Calculated properties

Within LDA on r²SCAN geometries, glide on (10-10) with slip vector 1/3[-12-10] in elemental ruthenium [P6_3/mmc] (2% biaxial compressive strain in the plane) (remark: not checked against measurements) is found to have an unstable stacking fault energy γ_usf with in-plane relaxation also allowed of 1130 mJ/m².
Fluorine at the oxygen position in tetragonal lead(II) titanate (at the 1b Wyckoff position with 1 Ti nearest neighbours, average distance 1.76 Å) was studied in DD-RSH-CAM (remark: a further charge may be stable; this method missed its lab check), where its highest stable charge state equals 1 e and its lowest stable charge state equals 0.00 e.
Within r²SCAN-D4//ωB97X-D3(BJ), the gas-phase dissociation i-C3F7CN → (CF3)2CCN + F (parent molecule: heptafluoroisobutyronitrile) (remark: not checked against measurements) is found to have a bond cleavage energy at 0 K of 3.90 eV.
Within DFT-HSE06, phosphorus at the oxygen position in m-hafnium(IV) oxide (O site, CN = 4 (Hf), d_avg = 2.20 Å, M = 0 μB (q = +3), 1 μB (q = +2), metastable at q = +2) (remark: it has rearranged away from the named sites; one charge is never the lowest (negative U)) is found to have a ΔQ (+3/+2) of 3.38 amu^½ Å and a largest shift in atomic position between the relaxed +3 and +2 charge states of 0.23 Å.
Within HSE06 on r²SCAN geometries, an O atom (bonded to 2 In and 1 Zn at 1.89 to 2.11 Å) in amorphous In-Zn oxide (In:Zn = 1:2) (defect-free, quenched sample 1) (remark: such values missed their lab check; a learned potential made the glass) is found to have a ¹⁷O quadrupole coupling C_Q (eQV_zz/h) of 5.10 MHz.
Within TASK on r²SCAN geometries, 3C-SiC:In (F-43m, [In] = 1.5×10²¹ cm⁻³, 3.12% of C sites) (without spin-orbit coupling, periodic arrangement of neutral dopant atoms, undoped bulk r2SCAN cell dimensions) (remark: not checked against measurements; the conduction band edge is ill-defined) is found to have an energy shift of the lowest minority-spin split CBM level relative to the undoped host of -0.326 eV, a spectral weight of the lowest component of the split conduction band minimum in the minority-spin channel of 29 %, an energy of the second-lowest minority-spin CBM-derived level relative to the undoped CBM of 0.201 eV and a 2nd-lowest E_c sublevel spectral weight (minority spin) of 64 %.
Within ωB97M-V//ωB97X-D3(BJ), the BCl⁻ + NH2 channel of dissociative attachment to BCl(NH2) in the gas phase (remark: not checked against measurements) is found to have a thermodynamic threshold (T = 0 K) of 4.11 eV.
The etch step (*Ge)2(*SiH)GeH + HF(g) → (*Ge)(*SiH)GeHF + *GeH (HF breaking the Ge-Ge back bond) on Si0.5Ge0.5(100)-(2×1) with its dimer atoms each bearing one H (1.22 nm^2 surface supercell) was studied in rev-vdW-DF2//r²SCAN+rVV10 (remark: r2SCAN+rVV10 missed its lab check on barriers; one random arrangement of the alloy), where its reaction barrier with respect to the adsorbed reactant equals 1.56 eV, its transition-state energy vs. reactants at infinite separation equals 1.38 eV, its reverse reaction barrier equals 1.05 eV and its max_(i<j) (E_j − E_i) along the reaction path equals 1.56 eV.
a shorted capacitor of polar (Pca21) Hf0.5Zr0.5O2 (001) on W(110) and under Mo(110) (8 cation planes thick, ordered alloy, bcc W and bcc Mo strained to fit the film, abrupt single-domain model, polarization counted from cubic fluorite, polarized toward the top interface, at the interface that the polarization points away from) was studied in r²SCAN+rVV10 (remark: not checked against measurements), where its interlayer spacing between the last cation layer of the film and the first electrode layer equals 2.79 Å, its rumpling of the electrode's first atomic plane equals 0.23 Å, its Bader charge summed over the near half of the electrode, per interface area equals 3.16 e/nm², its mean Bader charge on the outermost oxygen atoms of the film equals -1.26 e and its maximum O–cation rumpling at the film's termination (positive for O outward) equals 1.47 Å.
Within CCSD(T)//ωB97X-D3(BJ), the reaction InF2Br(g) → InFBr(g) + F(g) (remark: not checked against measurements) is found to have a bond cleavage energy at 0 K of 4.49 eV.
Within PBEsol (partly with r²SCAN force constants) + T-matrix and Boltzmann transport, magnesium at the boron position in cubic boron monophosphide (charge state -1, free-carrier scattering neglected, defect concentration 1 × 10²⁰ cm⁻³) (remark: the same calculation in r2SCAN missed its lab check on dopants that give free carriers) is found to have a suppression of the phonon thermal conductivity at 300 K of 67 % and a 300 K thermal resistivity rise due to defects of 4.2 m K/kW.
The reaction Mo(cht)(CO)2* + H2 → Mo(cht)(CO)2(H2) (which leaves the surface) on amorphous Al2O3 with 7.2 OH per nm², carrying the product of Mo(cht)(CO)3 → Mo(cht)(CO)2* + CO (1.11 nm² cell) was studied in optB88-vdW//r²SCAN+rVV10 (remark: not checked against measurements; one patch of a glass that a learned potential made; the slab has a lower form), where its energy barrier with respect to the adsorbed state equals 0.86 eV, its E_TS − E(separated reactants) equals 0.69 eV, its ΔE_rxn (separated reactants → adsorbed products) equals 0.36 eV, its reaction energy including product desorption, relative to the separated reactants equals 1.53 eV and its desorption energy of the gaseous by-product equals 1.17 eV.
Sn_In with added H near the a-Al2O3/a-In3GaZn2O8 interface (within non-crystalline Al2O3, 0.0 Å from interface no. 1) was studied in DFT-HSE06 (remark: one site in one model; this method missed its lab check), where its A_iso(119Sn) of the atom with the highest spin population, q = +1 equals -15811.1 MHz.
gaseous Hf(SiCl3)Cl3 (name: trichloro(trichlorosilyl)hafnium) was studied in PBE0-D3(BJ)//ωB97X-D3(BJ) (remark: not checked against measurements), where its first vertical ionization energy equals 9.71 eV, its adiabatic IE with rearrangement upon ionization equals 8.56 eV, its EA_v equals 1.59 eV, its electron affinity E(optimized neutral) − E(optimized anion) equals 1.97 eV and its E(neutral) − E(anion) at the anion's equilibrium geometry equals 2.60 eV.
Within scalar-relativistic r²SCAN, the isolated neutral Ru–Os diatomic system (lowest-lying electronic state obtained) is found to have an energy of the second-lowest electron configuration found relative to the lowest at r = 0.4 Å of 0.05 eV, an energy of the second-lowest electron configuration found relative to the lowest at r = 0.45 Å of 0.08 eV, an energy of the second-lowest electron configuration found relative to the lowest at r = 0.5 Å of 0.40 eV, an energy of the second-lowest electron configuration found relative to the lowest at r = 0.6 Å of 0.39 eV, an energy of the second-lowest electron configuration found relative to the lowest at r = 0.8 Å of 0.09 eV and an energy of the second-lowest electron configuration found relative to the lowest at r = 0.9 Å of 0.37 eV.
gaseous C10H15 (SMILES C[C](C)C1=CC=C(C)CC1) was studied in ωB97M-V//ωB97X-D3(BJ) (remark: not checked against measurements), where its adiabatic ionization energy (AIE) equals 6.07 eV.
the gas-phase reaction AlCl2(OEt) → AlCl(OEt) + Cl was studied in PBE0-D3(BJ) (remark: not checked against measurements), where its enthalpy of bond dissociation at 298 K equals 476.0 kJ/mol and its ΔS(298 K, 1 bar) for the reaction equals 135 J/(mol K).
polar orthorhombic (Pca2_1) HfO2, Gd on 6.25% of cation sites, Ce on 3.12% of cation sites, compensating O vacancies on 1.56% of O sites (mechanically free, single Hf29Gd2CeO63 SQS, monodomain, long axis as 1, polarization as 3, sign of P taken from the fluorite reference) was studied in DFT (LDA) (remark: not checked against measurements), where its elastic constant C44 equals 87 GPa, its elastic constant C55 equals 87 GPa and its elastic constant C66 equals 120 GPa.
Within ωB97M-V//PBE0-D3(BJ), the gas-phase reaction Y(NiPr2)3 → YH(NiPr2)2 + iPrN=CMe2 (remark: not checked against measurements; the saddle lies below the separated products) is found to have an enthalpy of activation at 298 K (one step) of 92.0 kJ/mol, a Δ‡G (one step, 298 K, 1 bar) of 95 kJ/mol, a Δ‡G (one step, 500 K, 1 bar) of 95 kJ/mol and a Δ‡G (one step, 700 K, 1 bar) of 95 kJ/mol.
Within transition-state theory on rev-vdW-DF2//r²SCAN+rVV10, the reaction Ru(dmbd)(CO)3 → C9H9O3Ru* + H* (by C-H scission; Ru(dmbd)(CO)3 = tricarbonyl(2,3-dimethylbutadiene)ruthenium) on clean cobalt (0001) surface (0.84 nm² supercell, gas pressure 10 Pa) (remark: this method missed its lab check on sticking probabilities; crowded by its periodic images; with estimated vibrations) is found to have an Arrhenius E_a of the reaction from the adsorbed state at 250 °C of 0.47 eV, a log10 of the first-order rate constant for reaction of the adsorbed species, in s⁻¹, at 250 °C of 8.8, a log10 of the reverse rate constant in s⁻¹ at 250 °C of 7.7 and a log10 of the reactive sticking probability at 250 °C of 0.0.
the isolated neutral Ni–Te diatomic system (lowest-energy electronic solution found, interaction potential in units of the bare nucleus–nucleus Coulomb energy) was studied in scalar-relativistic r²SCAN (remark: not checked against measurements), where its screening function χ at an internuclear separation of 2.2 Å equals -0.000317.
An In atom (bonded to 4 O and 1 H; to 5 O without the defect; 2.13 Å from the defect) at an O vacancy holding two H (charge 0; as two H on metals; the missing O was bonded to 3 In and 1 Zn; nearest metals Zn at 1.9 Å, In at 2.2 Å, In at 2.2 Å, In at 2.3 Å and Ga at 3.1 Å) in a-InGaZnO4 (cooling rate 3 K/ps) was studied in LAK on r²SCAN geometries (remark: such values missed their lab check, which had only other elements; a learned potential made the glass), where its ¹¹⁵In quadrupolar coupling constant C_Q equals 183 MHz.
The reaction Ga (adatom) + Ge (top layer) → Ga (top layer) + Ge (adatom) (an adatom's exchange into the top layer) on clean Si(001)-2×1, with its top layer of Ge (2.36 nm² cell) was studied in rev-vdW-DF2//r²SCAN+rVV10 (remark: not checked against measurements), where its activation energy equals 0.77 eV and its E_a,rev equals 0.38 eV.
Al(hfac)I2 adsorbed on Al-terminated θ-CuAl2(001) (hfac: hexafluoroacetylacetonate) was studied in optB88-vdW//rev-vdW-DF2 (remark: the same calculation in rev-vdW-DF2 missed its lab check on binding energies; an adsorbate has partly split; some starts fell apart, so it may be short-lived), where its harmonic ΔG_ads at 200 °C, 10 Pa equals -1.76 eV, its harmonic ΔG_ads at 300 °C, 10 Pa equals -1.45 eV and its harmonic ΔG_ads at 400 °C, 10 Pa equals -1.15 eV.